| compound | space group | method | result |
|---|---|---|---|
| Ti4C2BiSb | P-6m2 | DFT (r2SCAN) | mean Bader basin volume (Ti) 9.9 Å³; mean Bader basin volume (C) 14.6 Å³; mean Bader basin volume (Bi) 28.1 Å³; mean Bader basin volume (Sb) 26.4 Å³ |
| Zn5AuCo | P4/mmm | DFT (r2SCAN) | mean Bader basin volume (Co) 13.4 Å³; mean Bader basin volume (Au) 23.7 Å³; mean Bader basin volume (Zn) 13.2 Å³ |
| CaCrO(AsO4) | P212121 | r2SCAN+U | mean Bader basin volume (Ca) 12.4 Å³; mean Bader basin volume (Cr) 7.8 Å³; mean Bader basin volume (As) 7.2 Å³; mean Bader basin volume (O) 13.7 Å³ |
| InRhTb4 | F-43m | DFT (r2SCAN) | mean Bader basin volume (Tb) 23.1 Å³; mean Bader basin volume (Rh) 31.6 Å³; mean Bader basin volume (In) 34.4 Å³ |
| RhAuTe4 | C2/m | r2SCAN+rVV10 | mean Bader basin volume (Au) 23.2 Å³; mean Bader basin volume (Rh) 18.0 Å³; mean Bader basin volume (Te) 27.8 Å³ |
| Ba2ZnRuO6 | Fm-3m | DFT (r2SCAN) | mean Bader basin volume (Ba) 20.9 Å³; mean Bader basin volume (Zn) 8.5 Å³; mean Bader basin volume (Ru) 9.2 Å³; mean Bader basin volume (O) 12.0 Å³ |
| TaPo2Cl6 | P-1 | r2SCAN+rVV10 | mean Bader basin volume (Ta) 10.8 Å³; mean Bader basin volume (Po) 36.5 Å³; mean Bader basin volume (Cl) 29.2 Å³ |
| In3SBr7 | P3m1 | r2SCAN+rVV10 | mean Bader basin volume (In) 15.3 Å³; mean Bader basin volume (S) 29.6 Å³; mean Bader basin volume (Br) 34.9 Å³ |
| CdTl2CsCl5 | I4/mcm | r2SCAN+rVV10 | mean Bader basin volume (Cs) 35.5 Å³; mean Bader basin volume (Tl) 29.6 Å³; mean Bader basin volume (Cd) 19.1 Å³; mean Bader basin volume (Cl) 31.1 Å³ |
| Sc2Ag3Sn3 | Pmmm | DFT (r2SCAN) | mean Bader basin volume (Sc) 12.2 Å³; mean Bader basin volume (Ag) 21.1 Å³; mean Bader basin volume (Sn) 25.9 Å³ |
| Tl2KSbBr6 | R3 | r2SCAN+rVV10 | mean Bader basin volume (K) 21.1 Å³; mean Bader basin volume (Tl) 35.6 Å³; mean Bader basin volume (Sb) 20.5 Å³; mean Bader basin volume (Br) 40.9 Å³ |
| PrAsTe | Pnma | r2SCAN+rVV10 | mean Bader basin volume (Pr) 20.6 Å³; mean Bader basin volume (As) 25.8 Å³; mean Bader basin volume (Te) 36.4 Å³ |